DFT results

| compound | symmetry | system | method | remark | result |
|---|---|---|---|---|---|
| Sr2Ca4Te5Se | C2/m | - | DD-r2SCANH | - | computed bandgap energy 2.94 eV |
| A15 V₃Pd | Pm-3n, #223 | - | PBEsol | - | ΔEf -0.16 eV per atom |
| In₂BP₃ | I-4m2, #119 | -1.5% biaxial strain in the (001) plane | PET-MAD-S 1.6 (machine-learned potential) | - | ΔE vs. the undeformed cell 3.815 meV/atom; mean biaxial stress (tension positive) -2.046 GPa |
| ScTiCu | P4/nmm, #129 | - | PBEsol | - | min. optical phonon freq. at Γ (imag. as negative) 99.65 1/cm; phonon-limited basal-plane resistivity at room temperature 42.03 μΩ cm; phonon-limited resistivity along the c axis at room temperature 94.78 μΩ cm; electron-phonon interaction constant lambda 0.637; conduction-electron mean free path at room temperature 2.134 nm |
| RbYIn2Cl6 | R3 | - | HISS | - | computed Eg (direct) 4.820 eV |
| RbGeH₃ (germylrubidium) | P2₁/m, #11 | - | evGW@r2SCAN | - | computed bandgap energy 5.09 eV |
| Ca₂PtN₂ | I4/mmm, #139 | - | r2SCAN-L | - | cell volume per atom 15.9 Å³/atom |
| In₃PTe₂ | I4/mmm, #139 | - | HSE06 | - | ΔEf -0.22 eV per atom |
| Be₃Zn₃Te₄Se₂ | P1, #1 | - | HSE06 | - | isotropic aggregate VP 4.427 km s⁻¹; S-wave velocity of the polycrystalline material 2.528 km s⁻¹; θD^el 291.3 K |
| InGa₂AlAs₄ | Amm2, #38 | -3% uniaxial strain along [100], other dimensions held | PET-OMat-S (machine-learned potential) | without LO-TO splitting | highest phonon wavenumber at q = 0 (without LO–TO splitting) 347 1/cm |
| NbW₂MoSi₈ | Cmmm, #65 | - | LDA | - | cell volume per atom 13.4 Å³/atom |
| WCuNi₂ | I-4m2, #119 | - | PBEsol | without LO-TO splitting | highest phonon wavenumber at q = 0 (without LO–TO splitting) 264 1/cm |